With DFT-r2SCAN, we obtain for Sr2RuH6 (space group Fm-3m, #225) a one-dimensional rms displacement of Sr atoms at 298 K of 0.090 Å, a one-dimensional rms displacement of Ru atoms at 298 K of 0.075 Å and a one-dimensional rms displacement of H atoms at 298 K of 0.156 Å.
With DFT-r2SCAN, we obtain for SrLaMgTaO6 (space group Pc, #7) a one-dimensional rms displacement of Sr atoms at 298 K of 0.081 Å, a one-dimensional rms displacement of La atoms at 298 K of 0.077 Å, a one-dimensional rms displacement of Mg atoms at 298 K of 0.069 Å, a one-dimensional rms displacement of Ta atoms at 298 K of 0.057 Å and a one-dimensional rms displacement of O atoms at 298 K of 0.085 Å.
Calculations on Na2LiIrO4 (space group P2/m, #10) with DFT-r2SCAN yield a one-dimensional rms displacement of Na atoms at 298 K of 0.096 Å, a one-dimensional rms displacement of Li atoms at 298 K of 0.122 Å, a one-dimensional rms displacement of Ir atoms at 298 K of 0.057 Å and a one-dimensional rms displacement of O atoms at 298 K of 0.077 Å.
With r2SCAN+rVV10, we obtain for vacancy-ordered double perovskite Cs2TeCl6 (space group Fm-3m, #225) a one-dimensional rms displacement of Cs atoms at 298 K of 0.165 Å, a one-dimensional rms displacement of Te atoms at 298 K of 0.129 Å and a one-dimensional rms displacement of Cl atoms at 298 K of 0.166 Å.
With DFT-r2SCAN, we obtain for AgInSnS4 (space group Imma) a one-dimensional rms displacement of Ag atoms at 298 K of 0.136 Å, a one-dimensional rms displacement of In atoms at 298 K of 0.108 Å, a one-dimensional rms displacement of Sn atoms at 298 K of 0.098 Å and a one-dimensional rms displacement of S atoms at 298 K of 0.098 Å.
Calculations on CsGdZnSe3 (space group Cmcm, #63) with r2SCAN+rVV10 yield a one-dimensional rms displacement of Cs atoms at 298 K of 0.150 Å, a one-dimensional rms displacement of Gd atoms at 298 K of 0.102 Å, a one-dimensional rms displacement of Zn atoms at 298 K of 0.118 Å and a one-dimensional rms displacement of Se atoms at 298 K of 0.105 Å.
With r2SCAN+rVV10, we obtain for BaMnSiSe4 (space group P2_1/m, #11) a one-dimensional rms displacement of Ba atoms at 298 K of 0.122 Å, a one-dimensional rms displacement of Mn atoms at 298 K of 0.133 Å, a one-dimensional rms displacement of Si atoms at 298 K of 0.103 Å and a one-dimensional rms displacement of Se atoms at 298 K of 0.128 Å.
Calculations on CsTbCdSe3 (space group Cmcm, #63) with r2SCAN+rVV10 yield a one-dimensional rms displacement of Cs atoms at 298 K of 0.155 Å, a one-dimensional rms displacement of Tb atoms at 298 K of 0.104 Å, a one-dimensional rms displacement of Cd atoms at 298 K of 0.120 Å and a one-dimensional rms displacement of Se atoms at 298 K of 0.109 Å.
With DFT-r2SCAN, we obtain for YZr2F11 (space group Ibam, #72) a one-dimensional rms displacement of Y atoms at 298 K of 0.067 Å, a one-dimensional rms displacement of Zr atoms at 298 K of 0.064 Å and a one-dimensional rms displacement of F atoms at 298 K of 0.133 Å.
With DFT-r2SCAN, we obtain for NaCl-type CsF a one-dimensional rms displacement of Cs atoms at 298 K of 0.154 Å and a one-dimensional rms displacement of F atoms at 298 K of 0.171 Å.
Calculations on FeSO3 (space group R-3, #148) with r2SCAN+U yield a one-dimensional rms displacement of Fe atoms at 298 K of 0.093 Å, a one-dimensional rms displacement of S atoms at 298 K of 0.084 Å and a one-dimensional rms displacement of O atoms at 298 K of 0.103 Å.
Calculations on langasite-type Ba3Ga3TaSi2O14 with DFT-r2SCAN yield a one-dimensional rms displacement of Ba atoms at 298 K of 0.085 Å, a one-dimensional rms displacement of Ga atoms at 298 K of 0.072 Å, a one-dimensional rms displacement of Ta atoms at 298 K of 0.069 Å, a one-dimensional rms displacement of Si atoms at 298 K of 0.071 Å and a one-dimensional rms displacement of O atoms at 298 K of 0.097 Å.
With DFT-r2SCAN, we obtain for LaMg2VN4 (space group Pmn21) a one-dimensional rms displacement of La atoms at 298 K of 0.089 Å, a one-dimensional rms displacement of Mg atoms at 298 K of 0.085 Å, a one-dimensional rms displacement of V atoms at 298 K of 0.066 Å and a one-dimensional rms displacement of N atoms at 298 K of 0.088 Å.
Calculations on SrCaAl4O8 (space group Imm2, #44) with DFT-r2SCAN yield a one-dimensional rms displacement of Sr atoms at 298 K of 0.104 Å, a one-dimensional rms displacement of Ca atoms at 298 K of 0.083 Å, a one-dimensional rms displacement of Al atoms at 298 K of 0.071 Å and a one-dimensional rms displacement of O atoms at 298 K of 0.094 Å.
With DFT-r2SCAN, we obtain for CaPdAsO6 (space group P312, #149) a one-dimensional rms displacement of Ca atoms at 298 K of 0.086 Å, a one-dimensional rms displacement of Pd atoms at 298 K of 0.063 Å, a one-dimensional rms displacement of As atoms at 298 K of 0.069 Å and a one-dimensional rms displacement of O atoms at 298 K of 0.085 Å.
Calculations on Sr6Co(CN2)2N3 (space group P2_12_12, #18) with DFT-r2SCAN yield a one-dimensional rms displacement of Sr atoms at 298 K of 0.093 Å, a one-dimensional rms displacement of Co atoms at 298 K of 0.084 Å, a one-dimensional rms displacement of C atoms at 298 K of 0.102 Å and a one-dimensional rms displacement of N atoms at 298 K of 0.113 Å.
With DFT-r2SCAN, we obtain for LiLa2OsO6 (space group P2_1/c, #14) a one-dimensional rms displacement of Li atoms at 298 K of 0.119 Å, a one-dimensional rms displacement of La atoms at 298 K of 0.079 Å, a one-dimensional rms displacement of Os atoms at 298 K of 0.061 Å and a one-dimensional rms displacement of O atoms at 298 K of 0.088 Å.
Calculations on MnAlSi (space group Pnma, #62) with DFT-r2SCAN yield a one-dimensional rms displacement of Mn atoms at 298 K of 0.051 Å, a one-dimensional rms displacement of Al atoms at 298 K of 0.063 Å and a one-dimensional rms displacement of Si atoms at 298 K of 0.064 Å.
Calculations on LaAsTe (space group Pnma, #62) with r2SCAN+rVV10 yield a one-dimensional rms displacement of La atoms at 298 K of 0.082 Å, a one-dimensional rms displacement of As atoms at 298 K of 0.091 Å and a one-dimensional rms displacement of Te atoms at 298 K of 0.089 Å.
With DFT-r2SCAN, we obtain for MgZnF4 (space group Pnc2, #30) a one-dimensional rms displacement of Mg atoms at 298 K of 0.081 Å, a one-dimensional rms displacement of Zn atoms at 298 K of 0.081 Å and a one-dimensional rms displacement of F atoms at 298 K of 0.096 Å.
With DFT-r2SCAN, we obtain for Ca2TaN3 (space group Cmc2_1, #36) a one-dimensional rms displacement of Ca atoms at 298 K of 0.083 Å, a one-dimensional rms displacement of Ta atoms at 298 K of 0.067 Å and a one-dimensional rms displacement of N atoms at 298 K of 0.086 Å.
With DFT-r2SCAN, we obtain for TmHg (space group Pm-3m, #221) a one-dimensional rms displacement of Tm atoms at 298 K of 0.102 Å and a one-dimensional rms displacement of Hg atoms at 298 K of 0.124 Å.
With DFT-r2SCAN, we obtain for CaZnAsF (space group P4/nmm) a one-dimensional rms displacement of Ca atoms at 298 K of 0.101 Å, a one-dimensional rms displacement of Zn atoms at 298 K of 0.106 Å, a one-dimensional rms displacement of As atoms at 298 K of 0.093 Å and a one-dimensional rms displacement of F atoms at 298 K of 0.101 Å.
With r2SCAN+U, we obtain for NiGaO3 (space group P-1, #2) a one-dimensional rms displacement of Ni atoms at 298 K of 0.055 Å, a one-dimensional rms displacement of Ga atoms at 298 K of 0.061 Å and a one-dimensional rms displacement of O atoms at 298 K of 0.067 Å.